Computed values

With r2SCAN+rVV10, we obtain for the reaction O-H* + Hf(NMe2)4 → O-Hf(NMe2)3* + HNMe2 (Hf(NMe2)4 = tetrakis(dimethylamido)hafnium) at a full inhibitor layer of benzoic acid (bound by PhCOOH + OH* → C7H5O2* + H2O; 5.0 per nm²), less one molecule per cell, on amorphous HfO2 surface with an OH density of 6.7 nm⁻² (supercell area of 1.19 nm²) (remark: not checked against measurements; a higher saddle may lie on the way; a surface atom is drawn up, over an unknown barrier; an unconfirmed saddle; one patch of a glass that a learned potential made; the inhibitors move aside, over an unknown barrier) an apparent barrier (transition state vs. separated reactants) of 1.85 eV, a reaction barrier from the adsorbed state of 2.60 eV and a change in transition-state energy on inhibition, inhibited minus uninhibited, most favourable site on each surface of 3.90 eV.